PET-OMat-S (machine-learned potential) run on PtNiSn2 [P4mm] finished: volume per atom = 18.6 Å³/atom